{"compound": "ScTa2C2", "space_group": "C2/c, no. 15", "method": "r2SCAN meta-GGA", "elastic stiffness constant C46 [GPa]": 40.3}
{"compound": "YSc3Se2", "space_group": "C2/m, no. 12", "method": "HSE06 hybrid DFT", "size of the largest magnetic moment inside any scandium atomic sphere [μB]": 0.16, "size of the largest magnetic moment inside any yttrium atomic sphere [μB]": 0.11}
{"compound": "BaCoP", "space_group": "P21/c, no. 14", "method": "r2SCAN meta-GGA", "volume [Å³/atom]": 24}
{"compound": "Na3Ca3AlP4", "space_group": "P63mc", "method": "r2SCAN meta-GGA", "B/G ratio": 1.70, "longitudinal sound velocity [km/s]": 6.02, "S-wave velocity VS [km/s]": 3.46, "mean sound velocity vm [km/s]": 3.84, "T_Debye [K]": 401, "minimum lattice thermal conductivity [W/m·K]": 0.88}
{"compound": "Y6P5S", "space_group": "C2/m, no. 12", "method": "r2SCAN meta-GGA", "⟨ε2^inter⟩ (800–2500 nm)": 0.19}
{"compound": "ordered ScTe0.2Se0.8", "space_group": "Immm, no. 71", "method": "r2SCAN meta-GGA", "shear modulus G [GPa]": 41.3, "Young's modulus E [GPa]": 106, "ν": 0.29, "density [g cm⁻³]": 5.19, "K [GPa]": 82.5, "universal anisotropy index A^U": 2.1}
{"compound": "La2RuRh3Ge4", "space_group": "P-4m2", "method": "r2SCAN meta-GGA", "enthalpy of formation [eV/atom]": -0.9}
{"compound": "Ni4Zn3Ga2", "space_group": "C2/m, no. 12", "method": "r2SCAN meta-GGA", "volume [Å³/atom]": 12}
{"compound": "K2BaPu2O7", "space_group": "I4/mmm", "method": "r2SCAN meta-GGA", "conduction-band effective mass parallel to the ab plane [m_0]": 3.0}
{"compound": "NbFe2Pd9", "space_group": "P4/mmm, no. 123", "method": "r2SCAN meta-GGA", "incompressibility [GPa]": 192}
{"compound": "C11H16BNO4", "space_group": "P21, no. 4", "method": "r2SCAN+rVV10", "average QTAIM atomic volume of C [Å^3]": 9.9, "average QTAIM atomic volume of H [Å^3]": 5.4, "average QTAIM atomic volume of B [Å^3]": 2.0, "average QTAIM atomic volume of O [Å^3]": 17.9, "average QTAIM atomic volume of N [Å^3]": 10.8}
{"compound": "Ba2CaPtO6", "space_group": "Fm-3m, no. 225", "method": "r2SCAN meta-GGA", "unscreened Drude plasma frequency ħω_p [eV]": 1.12, "energy of the lowest-lying plasmon [eV]": 0.74, "width of the transparency window above the plasmon [eV]": 0.00, "opaque-surface solar absorptance α_sol [%]": 79, "visible light transmittance of a 10 nm film [%]": 86, "⟨ε2^inter⟩ (800–2500 nm)": 3.3}